First-principles data

r2SCAN+rVV10 run on Y-substituted polar orthorhombic Hf0.5Zr0.5O2 with Y on 6.25% of cation sites and 1.56% of the O sites vacant to compensate it, (111) film, εxx = εyy = +1%, single SQS cell (Hf15Zr15Y2O63) finished: effective coordination number (ECN) of Y = 6.4, average first-shell bond length of Y = 2.266 Å, effective coordination number (ECN) of Hf = 6.7, average first-shell bond length of Hf = 2.137 Å, effective coordination number (ECN) of Zr = 6.6, average first-shell bond length of Zr = 2.147 Å